DFT results

Task: estimate the DD-r2SCAN result for a silicon vacancy defect in alpha-quartz SiO2 in P3221 (spin state with total moment 1 μB for defect charge -1 and 0 μB for defect charge -2, metastable form of the defect at charge -1) (remark: one charge is never the lowest (negative U)).
Answer: charge-state transition level (−1/−2) referenced to the VBM 5.89 eV and charge-state transition level (−1/−2) under the CBM 4.69 eV

Task: estimate the HSE06 result for a-In-Ga-O (In:Ga = 1:2) containing an O_i defect (peroxide-type site, coordination in charge state 0: O_a (Ga 1.93 Å, In 2.58 Å), O_b (In 2.09 Å, In 2.22 Å), Fermi level: CBM, reference: ½O2) (remark: a learned potential made the glass; not checked against measurements, and a related check on crystals missed; a single hole may be bound too weakly; one site in one model).
Answer: defect formation energy E^f[X^q] for q = -1 0.28 eV

Task: estimate the r2SCAN+rVV10//rev-vdW-DF2 result for the β-Mo2N(001) surface reaction NH3(ad) + Br(ad) → NH2(ad) + HBr(ad) (Mo/N termination) (remark: not checked against measurements; the program warned about an electronic state).
Answer: reaction energy at infinite separation of the adsorbed species 2.08 eV

Q: What does r2SCAN+rVV10 give for a (210) slab in vacuum with 9 cation layers cleaved from bulk rock-salt MgO (space group Fm-3m) (nothing adsorbed on either face) (remark: not checked against measurements)?
A: The specific surface energy (mean of both faces) is 2.05 J/m^2, the energy relative to the bulk rock salt (Fm-3m) phase is 558.2 meV per cation and the magnitude of the vacuum-level offset between the two faces is 0.00 eV.

Q: What does harmonic transition-state theory on RPBE//rev-vdW-DF2 give for the dissociation of adsorbed NHCHCHNH into adsorbed NHCHCHN and H on the Al/Ni-terminated NiAl(110) surface?
A: The log10 k_f(200 °C) in s⁻¹ is 6.5, the log10 k_f(300 °C) in s⁻¹ is 7.9, the log10 k_f(400 °C) in s⁻¹ is 8.8, the log10(k_rev/s⁻¹) at 300 °C, per site at unit coverages is 1.5 and the base-10 logarithm of the reactive sticking coefficient at 300 °C is -4.6.

Q: What does r2SCAN give for the complex formed by an oxygen interstitial and a silicon dopant on a gallium site in monoclinic InGaZnO4 in P2/m (Ga and Zn ordered in rows, charge -1, on the O site with 2 Ga at 1.89 to 1.90 Å and 2 Zn at 1.99 to 2.34 Å, atom: Si with 5 O at 1.66 to 1.87 Å, part of the defect)?
A: The net Bader charge on Si in the ground state is 3.22 e.

Q: What does ωB97M-V without VV10//ωB97X-D3(BJ) give for gaseous Co(SiH3)(CO)2 (name: dicarbonyl(silyl)cobalt) (remark: a ground state's spin is unsure)?
A: The permanent electric dipole moment is 4.09 D.

Q: What does r2SCAN give for interstitial C near the interface of SiO2 on the polar faces of 4H-SiC (0.9 Å into the amorphous SiO2 from interface 1, the Si face, (0001), of 4H-SiC against SiO2, bonded to 1 C + 1 O + 1 Si at charge +2, bonded to 1 C + 2 Si at charge -2, Fermi level at the VBM of 4H-SiC, against graphite) (remark: one site in one model; not checked against measurements)?
A: The E^f (q = +1) is 0.18 eV.

Task: estimate the CCSD(T)//ωB97X-D3(BJ) result for gaseous CrO (name: chromium monoxide) (remark: not checked against measurements; a ground state's spin is unsure).
Answer: AEA 1.15 eV

Q: What does B2GP-PLYP-D3(BJ)//ωB97X-D3(BJ) give for the gas-phase dissociative electron attachment e⁻ + Ga(vinyl)3 → Ga(vinyl)2 + C2H3⁻ (remark: not checked against measurements)?
A: The E_th (thermochemical, 0 K) is 3.06 eV.

Q: What does r2SCAN + Boltzmann transport with a constant mean free path give for hexagonal Ni6Si2B in P-62m (r2SCAN lattice parameters and atomic positions) (remark: this method missed its lab check; so anisotropic that a polycrystal's value can lie far from the mean)?
A: The ordinary Hall coefficient for B ∥ a and ω_cτ ≪ 1 at 295 K (R_H < 0 for electrons) is 2.16 ×10⁻¹⁰ m³/C, the normal Hall coefficient at 295 K in a weak magnetic field parallel to c (negative for n-type conduction) is -2.15 ×10⁻¹⁰ m³/C and the orientationally averaged weak-field ordinary Hall coefficient at 295 K is 0.724 ×10⁻¹⁰ m³/C.

Q: What does r2SCAN+rVV10 give for the reaction SnH4(g) → SnH3* + H* (dissociative adsorption) at the two atoms of one dimer (bare Si and bare Si) on (2×1)-reconstructed Si(001) slab with the remaining surface sites capped by Cl atoms (lateral cell size 2.36 nm²)?
A: The equilibrium length of the product's newly created Sn-Si bond is 2.60 Å and the equilibrium length of the product's newly created H-Si bond is 1.49 Å.

Task: estimate the r2SCAN ΔSCF on r2SCAN+rVV10 geometries result for an O atom (bonded to Ru, and to Hf of the surface) of intact adsorbed RuO4 on fluorinated monoclinic HfO2(-111), with 18.3 F per nm² (coverage 0.76 per nm²) (remark: its lab check passed, but had no case like this; the surface is metastable, as it has a lower form; a bond of the surface opens; less sure, as electrons probably drifted into a level that the hole pulls down).
Answer: O 1s core-level binding energy (CLBE, from the surface's pre-adsorption vacuum level, aligned to one measured peak) 539.09 eV, binding energy offset of the oxygen 1s photoemission peak from the substrate's own peak 1.25 eV and O 1s final-state shift vs. the substrate line -0.16 eV

Q: What does PBE0-D3(BJ)//ωB97X-D3(BJ) give for gaseous IrF2⁻ (triplet, anion of: iridium difluoride) (remark: the singlet is spin-contaminated, so the true gap is probably about twice this)?
A: The singlet–triplet splitting ΔE_ST (singlet minus triplet, no ZPE) is 0.40 eV.

Task: estimate the r2SCAN+rVV10 result for a free-standing (111) film of 4 cation layers cut from cubic P-43m ZrO2 (bare, held to its symmetry) (remark: not checked against measurements; keeps its phase only while its symmetry is held).
Answer: avg. cation Bader charge, cation layer no. 1 from higher-vacuum-level surface 2.68 e, avg. cation Bader charge, cation layer no. 2 from higher-vacuum-level surface 2.70 e, avg. cation Bader charge, cation layer no. 3 from higher-vacuum-level surface 2.70 e and avg. cation Bader charge, cation layer no. 4 from higher-vacuum-level surface 2.68 e

Q: What does r2SCAN+rVV10 give for SiMe4 adsorbed on fluorinated α-Al2O3(0001), with 15.3 bridging F per nm² (associative (non-dissociative) adsorption at 0.73 nm⁻²)?
A: The adsorption-induced deformation energy of the surface is 0.00 eV, the molecular deformation energy on adsorption is 0.00 eV, the interaction energy between the deformed adsorbate and the deformed surface is -0.28 eV and the dispersion component of the adsorption energy from the nonlocal correlation functional is -0.24 eV.

Task: estimate the transition-state theory on ωB97M-V//r2SCAN+rVV10 with a CCSD(T) cluster correction result for the reaction GeH4(g) → GeH3* + H* (dissociative adsorption) at the two atoms of one dimer (bare Ge and bare Ge) on otherwise hydrogen-covered silicon (001)-(2×1) surface (lateral cell area of 2.36 nm²) (remark: r2SCAN+rVV10 missed its lab check on barriers).
Answer: log10 of the gas-surface reaction rate in s⁻¹ per free site at a reactant gas pressure of 1 Torr and 400 °C -0.2, log10 of the gas-surface reaction rate in s⁻¹ per free site at a reactant gas pressure of 1 Torr and 600 °C 0.6, log10 of the gas-surface reaction rate in s⁻¹ per free site at a reactant gas pressure of 1 Torr and 800 °C 1.1, log10 of the gas-surface reaction rate in s⁻¹ per free site at a reactant gas pressure of 1 Torr and 1000 °C 1.6, log₁₀ of the first-order rate constant for reaction from the adsorbed state, in s⁻¹, at 400 °C 7.1 and log₁₀ of the first-order rate constant for reaction from the adsorbed state, in s⁻¹, at 600 °C 8.3

Q: What does PBEsol on r2SCAN+rVV10 geometries give for Ruddlesden-Popper Sr3Zr2O7 ((001) film at +2% biaxial strain, space group Cmc21, the ideal Ruddlesden-Popper cell's axes a ≤ b) (remark: not checked against measurements)?
A: The mean Born effective charge Z*_aa of Sr is 2.42 e, the site-averaged b-axis Born effective charge of strontium is 2.42 e, the average Born effective charge of Sr along the c axis is 2.58 e, the mean Born effective charge Z*_aa of Zr is 5.77 e, the site-averaged b-axis Born effective charge of zirconium is 5.77 e and the average Born effective charge of Zr along the c axis is 5.41 e.

Task: estimate the LC-ωPBE-D3(BJ)/SMD//B3LYP-D4 result for the transformation of H2O2 plus Ga(OH)2(AsH2)(H2O) into H2O plus Ga(OH)2(OAsH2)(H2O) under aqueous conditions (pure water as a continuum only, non-dissociated solutes at 1 mol/L) (remark: checked against only a few measurements).
Answer: reaction Gibbs energy Δ_rG at 25 °C -309.0 kJ mol⁻¹

Task: estimate the r2SCAN+rVV10 result for a C atom (bonded to O and Mo; one of 5 alike) of intact adsorbed Mo(CO)6 on clean TiN(100) (surface coverage 0.86 nm⁻²).
Answer: bond length d(C-O) 1.14 Å, bond length d(C-Mo) 2.10 Å and height h above the top non-H atom of the adsorbate-free slab 4.6 Å

Task: estimate the DD-RSH-CAM result for a lanthanum dopant on a molybdenum site in rhombohedral MoS2 (remark: may be too deep; less sure for a partly filled d or f shell; a charge may not be stable; this method missed its lab check).
Answer: charge-state transition level (−2/−3) referenced to the VBM 1.09 eV and charge-state transition level (−2/−3) under the CBM 0.30 eV

Task: estimate the rev-vdW-DF2 result for Pt replacing one Ni atom at a depth of 0.7 Å in Ni-terminated δ-Ni2Si(100) (cell edges b₀ < a₀ < c₀).
Answer: Pt height above the topmost atoms of the clean surface -0.47 Å, off-site displacement of Pt 0.20 Å, nearest-neighbor Pt–Si distance 2.34 Å, nearest-neighbor Pt–Ni distance 2.62 Å, Bader net atomic charge Q(Pt) -1.26 e and maximum relaxation distance of any host atom 0.21 Å

Task: estimate the r2SCAN result for zinc at a Σ5 coincidence-site-lattice symmetric tilt boundary in fcc Cu, (310) plane and [001] tilt axis (dopant on Cu site, 2.47 dopant atoms/nm²).
Answer: min. Zn-Cu interatomic distance, d_min 2.58 Å, Bader partial charge on the Zn solute 0.35 e and expansion normal to the boundary relative to the clean boundary 0.03 Å

Task: estimate the r2SCAN+rVV10 result for a near-interface Si dangling bond with three Si back-bonds at HfSiO4/Si(001) (0.6 Å into the Si from interface 1, the upper (001) face of Si against HfSiO4, total charge 0, reaction: Si• + H2 → Si-H + H) (remark: one path at one site in one model; the released atom ends up bonded, not free; the products have a lower arrangement; the same calculation in HSE06 missed its lab check).
Answer: final-state energy on the reaction path, measured from the unreacted neutral dangling bond and isolated H2 0.95 eV

Task: estimate the PBEsol + Boltzmann transport result for tetragonal HfCo2Si2 in I4/mmm (remark: the same calculation in r2SCAN missed its lab check).
Answer: electron mean free path in the a direction at 295 K, as the ρλ product over the electron-phonon resistivity 8.75 nm, c-axis electron mean free path at 295 K, ρλ/ρ_ph 10.7 nm, electron mean free path along [100], weighted by contribution to the current, at 295 K 10.2 nm and current-weighted average electronic mean free path in the c direction at 295 K 11.2 nm

Task: estimate the B2GP-PLYP-D3(BJ)//ωB97X-D3(BJ) result for gaseous SiOCl (name: chlorooxosilicon).
Answer: adiabatic ionization energy (AIE) 9.25 eV

Task: estimate the scalar-relativistic r2SCAN result for the La–Hf pair (neutral atoms, isolated) (screened-to-unscreened ratio of the internuclear potential, for the lowest state found) (remark: not checked against measurements; r2SCAN's free La atom has a configuration that isn't the lowest in CCSD(T); lacks spin-orbit coupling, which matters here).
Answer: ratio of the interatomic potential to the unscreened nuclear Coulomb repulsion at 1.1 Å 0.00355, ratio of the interatomic potential to the unscreened nuclear Coulomb repulsion at 1.2 Å 0.00250, ratio of the interatomic potential to the unscreened nuclear Coulomb repulsion at 1.3 Å 0.00177, ratio of the interatomic potential to the unscreened nuclear Coulomb repulsion at 1.4 Å 0.00123, ratio of the interatomic potential to the unscreened nuclear Coulomb repulsion at 1.5 Å 0.000853 and ratio of the interatomic potential to the unscreened nuclear Coulomb repulsion at 1.6 Å 0.000574

Q: What does transition-state theory on HSE06-D3(BJ)//r2SCAN+rVV10 give for the reaction WF5* + H2 → WHF4* + HF on NH2/NH-terminated a-Si3N4 (4.3 and 4.3 groups/nm², respectively) following N–H* + WF6(g) → N–WF5* + HF(g) (lateral cell area 1.16 nm², under 10 Pa of gas) (remark: not checked against measurements; its edge-sharing tetrahedra may be unusually reactive; one patch of a glass that a learned potential made; the precursor's own reaction is doubtful; the products lie above the transition state; the slab has a lower form)?
A: The E_a(from adsorbed state, 250 °C) in the Arrhenius rate law is 0.99 eV, the log10 of the forward rate constant from the adsorbed state (s⁻¹) at 250 °C is 0.3 and the log10 of the reaction probability per impingement at T = 250 °C is -12.9.

Task: estimate the r2SCAN-D4//ωB97X-D3(BJ) result for the FeO + F⁻ channel of DEA to gaseous FeOF (remark: not checked against measurements; a ground state's spin is unsure).
Answer: E_th (thermochemical, 0 K) 1.73 eV

Q: What does r2SCAN+rVV10 with HSE06 band edges give for a chlorine interstitial in AlSb (remark: a lower state may be missing; not converged with the cell's size; spin-orbit coupling matters here, and is left out)?
A: The charge-state transition level (+1/−1) referenced to the VBM is 0.59 eV and the charge-state transition level (+1/−1) under the CBM is 1.17 eV.

Task: estimate the harmonic transition-state theory on optB88-vdW//rev-vdW-DF2 result for MoOCl* → MoO* + Cl* on the Si-terminated (10-11) surface of hexagonal MoSi2 (remark: the same calculation in rev-vdW-DF2 missed its lab check on barriers).
Answer: log10 k_f(200 °C) in s⁻¹ 2.7, log10 k_f(300 °C) in s⁻¹ 4.5, log10 k_f(400 °C) in s⁻¹ 5.7 and log10(k_rev/s⁻¹) at 300 °C, per site at unit coverages 7.0

Q: What does LC-ωPBE-D3(BJ)/SMD//B3LYP-D4 with no outer waters give for the aqueous conversion of [Ni(C4H3O6)(H2O)3]⁻ (octahedral, triplet, ligand bound by 1 alcohol O and 2 carboxyl O, protonated at alcohol O) to [Ni(C4H4O6)(OH)(H2O)2]⁻ (octahedral, triplet, ligand bound by 1 alcohol OH and 2 carboxyl O, protonated at alcohol O and coordinated alcohol O) (balanced by liquid water; ligand, in any protonation state: L-tartrate) (remark: not checked against measurements)?
A: The ΔG° at 25 °C is 7.8 kJ mol⁻¹.